DFT results

LiAl7O2N6 (No. 10) was studied in DFT-r2SCAN, where its density equals 3.12 g/cm³, its energy above competing phases equals 17 meV/atom and its cohesive energy equals 5.77 eV/atom.
wurtzite ZnS (No. 186) was studied in r2SCAN+rVV10, where its density equals 4.18 g/cm³, its energy above competing phases equals -568 meV/atom and its cohesive energy equals 3.34 eV/atom. Experiment gives ZnS (P63mc) a density of 4.09 g/cm³ (wurtzite 2H, X-ray density). Experiment gives ZnS (phase not stated) a cohesive energy of 3.16 eV per atom.